Calculated properties

formula & symmetry & case & theory & remark & result \\
\hline
SiO$_{2}$ on (111) silicon & - & Si atom (bonded to 3 O at 1.62 to 1.63 Å and 1 Si at 2.38 Å; 1.3 Å from the defect's centre; 6.0 Å into the amorphous SiO2 from the interface) at an O vacancy (charge 0; 5.1 Å into the amorphous SiO2 from the interface) in a stack & PBEsol ΔSCF on HSE06 geometries & atoms' shifts narrowly missed their lab check; one small model of the interface; the frozen core made Si's shifts 12% too large in test molecules & Si 2p binding energy shift with respect to the same atom without the defect -0.57 eV; Si 2p ΔBE, initial-state part (with defect minus without, same atom) -0.09 eV; final-state (screening) contribution to the Si 2p binding energy shift relative to the same atom in the defect-free structure -0.48 eV \\
SiO2 on the polar faces of 4H-SiC & - & Si atom (bonded to 3 O at 1.59 to 1.77 Å and 1 C at 1.87 Å; 2.5 Å from the defect's centre; 1.0 Å into the amorphous SiO2 from the interface at the C face (000-1) of 4H-SiC) at interstitial C (charge +2; 1.9 Å into the amorphous SiO2 from the interface at the C face (000-1) of 4H-SiC) in a stack & HSE06 ΔSCF & atoms' shifts narrowly missed their lab check; one small model of the interface; the frozen core made Si's shifts 12% too large in test molecules & Si 2p binding energy shift with respect to the same atom without the defect 2.39 eV \\
diamond cubic Si & Fd-3m & As on Si's site next to interstitial C, charge +1, atom: Si with 1 C at 1.78 Å, 2 Si at 2.32 to 2.45 Å and 1 As at 2.40 Å, 1.8 Å from the defect & HSE06 ΔSCF on r2SCAN geometries & such values missed their lab check; one k-point can split like atoms by about 0.3 eV; the frozen core may make Si's shifts 10 to 20% too large & Si 2p XPS chemical shift relative to the defect-free host 0.92 eV \\
α-quartz silicon(IV) oxide & P3$_{2}$21, #154 & H–N defect pair ($\mathrm{H_{i}}$–$\mathrm{N_{O}}$), charge 0, atom: Si with 3 O at 1.62 Å and 1 N at 1.69 Å, 1.7 Å from the defect & r2SCAN ΔSCF & such values missed their lab check; the frozen core may make Si's shifts 10 to 20% too large & Si 2p XPS chemical shift relative to the defect-free host -0.46 eV; initial-state component of the silicon 2p XPS chemical shift, referenced to the defect-free host -0.34 eV; screening contribution to the Si 2p binding-energy shift with respect to the pristine crystal -0.12 eV \\
4H-carborundum & - & F–B defect pair ($\mathrm{F_{C}}$–$\mathrm{B_{C}}$), 4H polytype, charge +2, on the C site with 4 Si at 1.89 Å and the C site with 4 Si at 1.88 to 1.90 Å, atom: Si with 2 C at 1.82 to 1.83 Å and 1 B at 1.84 Å, 1.8 Å from the defect & HSE06 ΔSCF on r2SCAN geometries & such values missed their lab check; the frozen core may make Si's shifts 10 to 20% too large & silicon 2p core-electron binding energy minus its value at the same site in the defect-free lattice 0.67 eV; Si 2p BE shift referenced to the mean over Si sites in the pristine host 0.65 eV \\
HfO$_{2}$/SiO$_{2}$ bilayer on (001) silicon & - & Si atom (bonded to 4 O at 1.60 to 1.63 Å; 2.5 Å into the amorphous SiO2 from the SiO2/HfO2 interface nearest the channel's upper face) in a stack & PBEsol ΔSCF on HSE06 geometries & atoms' shifts narrowly missed their lab check; one small model of the interface; the frozen core made Si's shifts 12% too large in test molecules; includes this model's interface dipole & Si 2p XPS peak shift towards higher binding energy from the average position inside the elemental silicon 3.32 eV; Si 2p binding-energy shift in the initial-state approximation, referenced to the mean line inside the silicon 1.26 eV; final-state term of ΔE$_{B}$(Si 2p) relative to the mean line in the Si interior 2.06 eV \\